Calculated properties

With HSE06, we obtain for Li<sub>2</sub>BaTiS<sub>4</sub> [No. 121] a computed lowest direct bandgap of 3.18 eV.